Q: What does DFT (r2SCAN) give for rhombohedral Cs2Ta4O11 (space group R-3m)?
A: The cell volume per atom is 20.2 Å³ per atom.

Q: What does r2SCAN0 give for orthorhombic SiO2 (space group C222_1)?
A: The computed band gap Eg is 8.61 eV.
As measured, SiO2 (amorphous, fused silica) has a band gap of 9.0 eV (298 K).

Task: estimate the hybrid DFT (HSE06) result for orthorhombic Li9GeAsS (space group Imm2).
Answer: ΔEf -0.71 eV atom⁻¹

Q: What does DFT (r2SCAN) give for tetragonal LiGaSn2 (space group I4_1/amd)?
A: The net spin moment is 0.00 μ_B/atom.

Task: estimate the DFT (r2SCAN) result for monoclinic CaVSiO5 (space group Cc).
Answer: crystal density 3.66 g/cm3, decomposition energy ΔEd (compound minus competing phases) -12 meV/atom and cohesive energy per atom 6.26 eV atom⁻¹

Task: estimate the hybrid DFT (HSE06) result for tetragonal CuGaGeS4 (space group I-4).
Answer: computed band gap Eg 2.88 eV

Q: What does r2SCAN+U give for Rh2O3(II)-type Fe2O3?
A: The ΔEf is -1.65 eV atom⁻¹.
In experiments on Fe2O3 (R-3c), the formation enthalpy is -824.2 kJ/mol.

Task: estimate the DFT (r2SCAN) result for monoclinic Na2Ga2Se3 (space group C2/m).
Answer: cell volume per atom 24.2 Å³ per atom

Task: estimate the DFT (PBE) result for Mn2WF7 (space group C2/m).
Answer: magnetization μ_0M (PBE) 0.00 T

Task: estimate the DFT (r2SCAN) result for trigonal TlRuO3 (space group P-31m).
Answer: ΔEf -1.04 eV atom⁻¹

Task: estimate the DFT (PBE) result for hexagonal Sc3Hf (space group P6_3/mmc).
Answer: net spin moment 0.00 μ_B/atom

Task: estimate the DFT (PBE) result for tetragonal Rb2KAlF6 (space group I4/m).
Answer: net spin moment 0.00 μ_B/atom

Q: What does r2SCAN+U give for monoclinic Mn2HF3 (space group P2_1)?
A: The net spin moment is 0.00 μ_B/atom.

Q: What does DFT (r2SCAN) give for U2B2C (space group R-3m)?
A: The ΔEf is -0.40 eV atom⁻¹.

Q: What does HSEsol give for Li2BaAs2 (space group I4/mmm)?
A: The ΔEf is -1.01 eV atom⁻¹.

Q: What does r2SCAN+U give for monoclinic Li2MgCr2O5 (space group C2)?
A: The net spin moment is 0.00 μ_B/atom.